When rhombohedral AuGaS2 [No. 166] is calculated with DFT-PBEsol, the volume is 20 Å³ per atom. When a (311)-oriented cubic Pd3In surface [No. 221] (4.8 Å film) is calculated with DFT-PBEsol, the work function is 4.7 eV.